Simulation summary

MnO4 (P2/m, monoclinic), ferromagnetic order by rev-vdW-DF2 => magnetic moment 0.20 Bohr magnetons per atom
ZrNi7 (P-6m2, hexagonal), at the lattice parameters of NbNi7 by hybrid DFT (HSE06) => magnetic moment 0.39 Bohr magnetons per atom